DFT results

HSE06 ΔSCF on r2SCAN geometries gives the complex formed by a native F interstitial and a Ca vacancy in CaF2 [Fm-3m] (charge -1, atom: Ca with 8 F at 2.22 to 2.74 Å, 3.7 Å from the defect) (remark: such values missed their lab check, which had only other elements) a ΔBE(Ca 2p) vs. defect-free bulk of -0.41 eV.